{"formula": "amorphous Ga-Zn oxide (Ga:Zn = 5:1)", "case": "O atom (bonded to 3 Ga and 1 Zn; 3.76 Å from the defect) at an O vacancy (charge +2; the missing O was bonded to 3 Ga; nearest metals Ga at 2.2 Å, Ga at 2.4 Å, Ga at 2.5 Å, Ga at 2.5 Å and Ga at 2.8 Å)", "xc": "DFT-r2SCAN", "remark": "not checked against measurements; a learned potential made the glass; includes a lasting rearrangement of the glass; without the cell's charged background, about 0.2 eV higher per unit of positive charge; with the core hole its sign may differ", "initial-state O 1s core-level binding energy shift relative to the O average in the defect-free film [eV]": -0.36, "initial-state O 1s core-level binding energy shift relative to the same atom in the defect-free structure [eV]": -0.03}
{"formula": "a-GaZnO (Ga:Zn = 2:1)", "case": "O atom (bonded to 2 Ga and 1 Zn; 2.95 Å from the defect) at interstitial H (charge -1; as H on metal; nearest metals Ga at 1.6 Å, Zn at 1.8 Å, Zn at 3.0 Å, Ga at 3.4 Å and Ga at 3.4 Å)", "xc": "DFT-r2SCAN", "remark": "not checked against measurements; a learned potential made the glass; usually not the lowest form at this charge; without the cell's charged background, about 0.2 eV higher per unit of positive charge; with the core hole its sign may differ", "initial-state O 1s core-level binding energy shift relative to the O average in the defect-free film [eV]": -0.55, "initial-state O 1s core-level binding energy shift relative to the same atom in the defect-free structure [eV]": -0.11}
{"formula": "amorphous In-Ga-Zn oxide (In:Ga:Zn = 5:1:6)", "case": "O atom (bonded to 4 Zn; 3.46 Å from the defect) at an O vacancy (charge 0; the missing O was bonded to 1 In and 2 Zn; nearest metals In at 1.3 Å, Zn at 1.7 Å, Zn at 2.7 Å, Zn at 2.8 Å and Zn at 3.2 Å)", "xc": "DFT-r2SCAN", "remark": "not checked against measurements; a learned potential made the glass; includes a lasting rearrangement of the glass; with the core hole its sign may differ", "initial-state O 1s core-level binding energy shift relative to the O average in the defect-free film [eV]": -0.09, "initial-state O 1s core-level binding energy shift relative to the same atom in the defect-free structure [eV]": -0.16}
{"formula": "a-InZnO (In:Zn = 1:3)", "case": "O atom (neighbours Zn at 1.96 Å (which has 4 O), Zn at 2.01 Å (4 O), Zn at 2.03 Å (4 O), In at 2.14 Å (5 O)), sample 7, generated by quenching, no defect introduced", "xc": "DFT-r2SCAN", "remark": "not checked against measurements; a learned potential made the glass", "initial-state O 1s core-level binding energy shift relative to the O average in the defect-free film [eV]": 0.51}